Calculated properties

Within LDA, neutral Ga_i in GaAgTe2 in P-4m2 (32-atom cell, from the pure elements) (remark: doubtful: it includes the strain energy of another functional's geometry) is found to have a defect formation energy of 0.67 eV.
Ge_P in chalcopyrite MgSiP2 (1 in 20) was studied in vdW-DF2, where its net spin moment of the cell equals 0.999 μB and its largest spin moment on one atom equals 0.262 μB.
Within HISS, the (11-20) surface of Al4NP3 in R3m (5.5 Å film) is found to have an ionization potential of 6.19 eV.
Within r2SCAN, the (101) facet of CuHf4P in P4/mcc (6.0 Å film) is found to have a surface energy of 1.99 J/m².
Within WC, Ag substituting for Rh (next to 8 Cu and 4 Rh) in Rh3Cu4 in I4/mmm (16.7% Ag) is found to have a density of states within about 0.4 eV of the Fermi level of 0.794 states/eV per atom.
Within PBEsol, AlNiAg2Te4 in C2 is found to have a volume of 27.8 Å³ per atom.
Within r2SCAN, neutral V_Sc in CuSc2Y in Cmcm (32-atom cell) is found to have a largest shift of a host atom of 0.598 Å.
Ge substituting for N in CdCN2 in R-3m (1 in 16) was studied in PBEsol (remark: doubtful), where its net spin moment of the cell equals 0.375 μB and its largest spin moment on one atom equals 0.029 μB.
TaSrNO2 in Ima2 was studied in r2SCAN, where its lattice constant a equals 5.723 Å, its lattice constant b equals 5.753 Å, its lattice constant c equals 7.990 Å, its density equals 7.942 g/cm³, its mean distance to the nearest neighbour equals 2.126 Å and its mean distance from Sr to its 12 nearest neighbours equals 2.861 Å.
Within r2SCAN, a neutral H vacancy (site 1 of 3) in CsB3H8 in Cmcm (72-atom cell) is found to have a net spin moment of the cell of 1 μB and a largest spin moment on one atom of 0.063 μB.
Within HSE06, the (100) facet of Cu5Pd2Rh in I4/mmm (3.8 Å film) (remark: doubtful: it includes the strain energy of another functional's geometry) is found to have a surface energy of 1.52 J/m².
Cu substituting for Ni in MgCeNi4 in F-43m (1 in 32) was studied in SevenNet-l3i5 (machine-learned potential), where its substitution energy equals 0.40 eV.